DFT results

At the r2SCAN shifted to the HSE06 gap level, K$_3$Sc$_2$InO$_6$ [C2/m, #12] shows an onset of direct absorption at 1 per μm of 5.30 eV, a theoretical onset above band gap of 0.13 eV, an onset of direct absorption at 10 per μm of 5.74 eV, a direct absorption at 589 nm of 0.00 per μm and an efficiency of an ideal solar cell 0.5 μm thick by direct absorption of 0.0 %.
At the r2SCAN+rVV10 level, PHSF$_2$ [P2$_1$/c, #14] shows an electrons per atom (filled shells, F 2p) of 5.4 and a band centre from the valence band top (filled shells, F 2p) of -6.08 eV.
At the r2SCAN+rVV10 level, Rb2CuScCl6 [Fm-3m] shows a distance to the next valence band of 0.00 eV.
According to r²SCAN, D022 Pd$_3$In has a states at the Fermi level of 0.34 per eV per atom.
According to r2SCAN shifted to the HSE06 gap + spin-orbit coupling, Y$_4$Bi$_2$S$_9$ [P$\bar{3}$c1, #165] has a theoretical onset above band gap of 0.07 eV, an onset of direct absorption at 10 per μm of 2.57 eV, a direct absorption at 589 nm of 0.00 per μm and an efficiency of an ideal solar cell 0.5 μm thick by direct absorption of 17.1 %.
At the r²SCAN level, ZrNbAs [Pnma, #62] shows a field gradient Vzz (Zr) of 2.04 ×10²¹ V/m², a field gradient's asymmetry (Zr) of 0.96, a quadrupole coupling size (Zr) of 8.70 MHz, a highest NQR line (Zr) of 2.31 MHz, a field gradient Vzz (Nb) of -5.22 ×10²¹ V/m² and a field gradient's asymmetry (Nb) of 0.35.
At the r²SCAN level, Ca6Pb2NF [Fm-3m] shows an electron density of states mass of 0.34 m_e, an effective density of conduction states at 300 K of 5e+18 per cm³, a distance to the next conduction band of 0.00 eV, a hole mass of 0.10 m_e, a hole density of states mass of 0.46 m_e and an effective density of valence states at 300 K of 7.8e+18 per cm³.
According to r²SCAN, Ti$_3$PdZn$_4$ [P4/mmm, #123] has a nearest neighbours (Pd–Zn) of 2.61 Å and a nearest neighbours (Ti–Zn) of 2.69 Å.